DFT results

crystal & symmetry & system & method & remark & result \\
\hline
TaTiSi2 & R-3m & - & PET-OMat-S (machine-learned potential) & - & formation energy per atom -0.28 eV/atom \\
orthorhombic Ta2WMo2 & #69 & - & r2SCAN meta-GGA & - & D(E) averaged from about 0.2 eV below to about 0.2 eV above E_F 0.539 states/eV per atom \\
NbSi2C3 & P3m1 & (11-20) surface, 9.4 Å film & r2SCAN meta-GGA & doubtful: it includes the strain energy of another functional's geometry & surface energy per unit area 2.05 J/m2 \\
rhombohedral PbSnSSe(11-20) surface & #160 & 6.3 Å thick film & HSE06@PBE & - & calculated bandgap 0.63 eV \\